rhombohedral MgIn₂HfO₆ (R3, No. 146)
functional: r2SCAN
remark: signs depend on the cell's orientation
piezoelectric strain coefficient (d11): -1.4 pC/N
piezoelectric strain coefficient (d14): 4.0 pC/N
piezoelectric strain coefficient (d15): -4.3 pC/N
piezoelectric strain coefficient (d22): -0.3 pC/N
piezoelectric strain coefficient (d31): 0.6 pC/N
piezoelectric strain coefficient (d33): -3.9 pC/N

cubic Cr₄SiSe₈ (F4̄3m, No. 216)
functional: r2SCAN and PBEsol+U
remark: signs depend on the cell's orientation
piezoelectric strain coefficient (d14): -3.8 pC/N

triclinic MnInCr₂O₆ (P1, No. 1)
functional: r2SCAN+U and HSE06
remark: signs depend on the cell's orientation
piezoelectric strain coefficient (d11): -2.8 pC/N
piezoelectric strain coefficient (d12): 2.7 pC/N
piezoelectric strain coefficient (d13): 0.6 pC/N
piezoelectric strain coefficient (d14): -3.3 pC/N
piezoelectric strain coefficient (d15): -0.6 pC/N
piezoelectric strain coefficient (d16): -1.3 pC/N

monoclinic CuInAl₄Se₈ (C2, No. 5)
functional: r2SCAN
remark: signs depend on the cell's orientation
piezoelectric strain coefficient (d14): -0.3 pC/N
piezoelectric strain coefficient (d16): 3.3 pC/N
piezoelectric strain coefficient (d21): 2.9 pC/N
piezoelectric strain coefficient (d22): -1.4 pC/N
piezoelectric strain coefficient (d23): -1.7 pC/N
piezoelectric strain coefficient (d25): -1.4 pC/N

orthorhombic CuZrTiO₅ (P2₁2₁2₁, No. 19)
functional: r2SCAN and HSE06
remark: signs depend on the cell's orientation
piezoelectric strain coefficient (d14): 5.3 pC/N
piezoelectric strain coefficient (d25): -1.3 pC/N
piezoelectric strain coefficient (d36): 0.0 pC/N

hexagonal octalithium silicate (P6₃cm, No. 185)
functional: r2SCAN
remark: signs depend on the cell's orientation
piezoelectric strain coefficient (d15): -0.8 pC/N
piezoelectric strain coefficient (d31): -0.4 pC/N
piezoelectric strain coefficient (d33): -0.6 pC/N

orthorhombic BeSiAsP (I2₁2₁2₁, No. 24)
functional: r2SCAN
remark: signs depend on the cell's orientation
piezoelectric strain coefficient (d14): -2.1 pC/N
piezoelectric strain coefficient (d25): -2.2 pC/N
piezoelectric strain coefficient (d36): -1.9 pC/N

TaO(PO4) (Cc)
functional: r2SCAN
remark: signs depend on the cell's orientation
piezoelectric strain coefficient (d11): 3.5 pC/N
piezoelectric strain coefficient (d12): -14.7 pC/N
piezoelectric strain coefficient (d13): 18.6 pC/N
piezoelectric strain coefficient (d15): 30.6 pC/N
piezoelectric strain coefficient (d24): -0.1 pC/N
piezoelectric strain coefficient (d26): -0.1 pC/N

monoclinic La₃Si₂O₇Cl₃ (P2₁, No. 4)
functional: r2SCAN
remark: signs depend on the cell's orientation
piezoelectric strain coefficient (d34): -5.5 pC/N
piezoelectric strain coefficient (d36): 3.6 pC/N

Zn3MnFe8O16 (P-4m2)
functional: r2SCAN+U and HSE06
remark: signs depend on the cell's orientation
piezoelectric strain coefficient (d15): 1.0 pC/N
piezoelectric strain coefficient (d31): 0.5 pC/N

monoclinic Lu₁₁Y₅O₂₄ (C2, No. 5)
functional: r2SCAN
remark: signs depend on the cell's orientation
piezoelectric strain coefficient (d14): 0.0 pC/N
piezoelectric strain coefficient (d16): -0.3 pC/N
piezoelectric strain coefficient (d21): -0.1 pC/N
piezoelectric strain coefficient (d22): 0.0 pC/N
piezoelectric strain coefficient (d23): 0.0 pC/N
piezoelectric strain coefficient (d25): 0.0 pC/N

BaAgP3O9 (P212121)
functional: r2SCAN
remark: signs depend on the cell's orientation
piezoelectric strain coefficient (d14): -3.0 pC/N
piezoelectric strain coefficient (d25): 1.2 pC/N
piezoelectric strain coefficient (d36): 4.2 pC/N

triclinic Ti₂V₂O₇ (P1, No. 1)
functional: r2SCAN+U and HSE06
remark: signs depend on the cell's orientation
piezoelectric strain coefficient (d21): 0.0 pC/N
piezoelectric strain coefficient (d22): -0.3 pC/N
piezoelectric strain coefficient (d23): -1.9 pC/N
piezoelectric strain coefficient (d24): -4.4 pC/N
piezoelectric strain coefficient (d25): 4.8 pC/N
piezoelectric strain coefficient (d26): 5.4 pC/N

tetragonal ordered BeTe₀.₅Se₀.₅ (I4̄2d, No. 122)
functional: r2SCAN
remark: signs depend on the cell's orientation
piezoelectric strain coefficient (d14): 4.4 pC/N
piezoelectric strain coefficient (d36): 4.3 pC/N

monoclinic MgMn₂Ge₄O₁₂ (C2, No. 5)
functional: r2SCAN+U and HSE06
remark: signs depend on the cell's orientation
piezoelectric strain coefficient (d14): 0.6 pC/N
piezoelectric strain coefficient (d16): 2.3 pC/N
piezoelectric strain coefficient (d21): 3.4 pC/N
piezoelectric strain coefficient (d22): 1.6 pC/N
piezoelectric strain coefficient (d23): -2.6 pC/N
piezoelectric strain coefficient (d25): -3.2 pC/N

monoclinic ScInCrF₆ (C2, No. 5)
functional: r2SCAN+U and HSE06
remark: signs depend on the cell's orientation
piezoelectric strain coefficient (d14): -12.0 pC/N
piezoelectric strain coefficient (d16): -9.2 pC/N
piezoelectric strain coefficient (d21): -3.2 pC/N
piezoelectric strain coefficient (d22): 10.8 pC/N
piezoelectric strain coefficient (d23): 5.4 pC/N
piezoelectric strain coefficient (d25): 16.4 pC/N